When a freestanding (100)-oriented Hf0.5Zr0.5O2 thin film 8 cation layers thick, cut from the ferroelectric orthorhombic Pca2_1 phase (polar axis c, Hf and Zr in alternate planes, with 2 H2O taken up on each face per 26 Å² cell) is calculated with LDA on r2SCAN+rVV10 geometries (remark: not checked against measurements; sensitive to the arrangement of H), the vacuum level difference between the polar faces (positive minus negative) is -0.40 eV.

We ran r2SCAN on r2SCAN+rVV10 geometries on a freestanding (101)-oriented HfO2 thin film 10 cation layers thick, cut from the ferroelectric orthorhombic Pca2_1 phase (polar axis c, bare) (remark: not checked against measurements; it may have no barrier to the lower form; only metastable) and found that its vacuum level difference between the polar faces (positive minus negative) is -3.57 eV.

We ran r2SCAN+rVV10 on a freestanding (111)-oriented ZrO2 thin film 2 cation layers thick, cut from the ferroelectric orthorhombic Pca2_1 phase (polar axis c, with 1 × (OH⁻ added on the positive face and H⁺ added on the negative face) per 46 Å² cell) (remark: not checked against measurements; sensitive to the arrangement of H) and found that its vacuum level difference between the polar faces (positive minus negative) is 0.32 eV and its ionization energy shift with respect to the bare film (referenced to the bulk band edge, average of both faces) is -0.53 eV.